MACE-MPA-0 (machine-learned potential) predicts that a neutral Ti-on-Ru antisite defect (Ti_Ru) in TiRuO4 [P-42_1m] (pure-element reservoirs, 24-atom supercell) has a formation energy of -6.2 eV.
SevenNet-l3i5 (machine-learned potential) predicts that a neutral vacancy on the Ca sublattice (V_Ca) in calcium fluoride [Fm-3m] (48-atom supercell, F-rich conditions) has a formation energy of 1.4 eV.
SevenNet-l3i5 (machine-learned potential) gives a neutral O vacancy (next to 2 Ti and 1 Zr) in HfZrTi2O8 [C222] (36-atom cell, from the pure elements) a formation energy of 4.5 eV.
PET-MAD-S 1.6 (machine-learned potential) gives a neutral In-on-Ga antisite (site 2 of 2) in InGa2P3 [P63mc] (36-atom cell, from the pure elements) a formation energy of 0.3 eV.
PET-OMAD-S (machine-learned potential) predicts that a neutral vacancy on the Se sublattice (V_Se) (site 1 of 3) in Pt2SSe3 [P3m1] (pure-element reservoirs, 24-atom supercell) (remark: doubtful: it includes the strain energy of another functional's geometry) has a formation energy of 2.0 eV.
PBE predicts that a neutral Hf-on-Sn antisite (site 2 of 2) in HfSn3O8 [Cmmm] (24-atom cell, from the pure elements) has a formation energy of -5.8 eV.
SCAN gives the neutral H interstitial (H_i) in A15 Nb3Pb (32-atom supercell, Pb-rich conditions) (remark: doubtful: it includes the strain energy of another functional's geometry) a formation energy of -0.2 eV.
BLYP gives a neutral Ti-on-Mg antisite (site 2 of 2) in Mg2TiGeO6 [R3] (40-atom cell, from the pure elements) (remark: doubtful: it includes the strain energy of another functional's geometry) a formation energy of 1.1 eV.
PBEsol+D3 predicts that a neutral Sb-on-Te antisite defect (Sb_Te) (3-fold site) in antimony(III) telluride [R-3m] (35-atom supercell, Te-rich conditions) (remark: doubtful: it includes the strain energy of another functional's geometry) has a formation energy of 0.8 eV.
PBE+D3(BJ) gives a neutral S vacancy (site 2 of 4) in Mo3ReS8 [Pmm2] (24-atom cell, from the pure elements) a formation energy of 2.0 eV.
r2SCAN gives a neutral Si-on-W antisite defect (Si_W) in TaWSi4 [C2/m] (pure-element reservoirs, 36-atom supercell) a formation energy of 4.2 eV.
PBE gives a neutral Mg-on-Ge antisite in Mg2GeSiO6 [R3] (40-atom cell, from the pure elements) (remark: doubtful: it includes the strain energy of another functional's geometry) a formation energy of 2.5 eV.
MACE-MPA-0 (machine-learned potential) predicts that a neutral vacancy on the Zn sublattice (V_Zn) (12-fold site) in NaZn13 [Fm-3c] (28-atom supercell, Zn-rich conditions) has a formation energy of 0.1 eV.
PBE gives a neutral P-on-Al antisite (next to 1 As and 3 P) in In2Al2PAs3 [R3m] (32-atom cell, from the pure elements) (remark: doubtful: it includes the strain energy of another functional's geometry) a formation energy of 2.5 eV.
PBE predicts that a neutral Si-on-Cu antisite defect (Si_Cu) in ZrCuSiAs [P4/nmm] (pure-element reservoirs, 32-atom supercell) has a formation energy of 2.1 eV.
TPSS predicts that a neutral Ge-on-Mo antisite defect (Ge_Mo) (next to 3 Ge and 7 Si) in W2Mo2Ge3Si5 [Pm] (pure-element reservoirs, 24-atom supercell) (remark: doubtful: it includes the strain energy of another functional's geometry) has a formation energy of 5.2 eV.
PBEsol predicts that the neutral Li interstitial (Li_i) in PbCdSeTe [R3m] (pure-element reservoirs, 28-atom supercell) (remark: doubtful) has a formation energy of -0.7 eV.
PBEsol gives a neutral vacancy on the Si sublattice (V_Si) in zinc metasilicate [R32] (pure-element reservoirs, 40-atom supercell) a formation energy of 11.3 eV.
PBEsol predicts that a neutral vacancy on the O sublattice (V_O) (site 1 of 2) in SrPbGe2O6 [P4/mmm] (pure-element reservoirs, 30-atom supercell) has a formation energy of 3.6 eV.
r2SCAN gives a neutral vacancy on the Y sublattice (V_Y) in LaYAl2O6 [Imm2] (pure-element reservoirs, 40-atom supercell) a formation energy of 13.2 eV.
PET-OMat-S (machine-learned potential) gives a neutral As-on-P antisite defect (As_P) in Ni2PAs [C2/m] (pure-element reservoirs, 32-atom supercell) a formation energy of 0.3 eV.
SevenNet-l3i5 (machine-learned potential) gives a neutral vacancy on the vanadium sublattice (v_V) in rock salt vanadium carbide [Fm-3m] (32-atom supercell, V-rich conditions) a formation energy of 4.8 eV.
MACE-MPA-0 (machine-learned potential) predicts that a neutral vacancy on the H sublattice (V_H) in HCdOCl [P6_3mc] (pure-element reservoirs, 32-atom supercell) has a formation energy of 2.5 eV.
PBE gives a neutral Se-on-Cd antisite (site 1 of 3) in CdZnSSe [Cm] (36-atom cell, from the pure elements) a formation energy of 2.7 eV.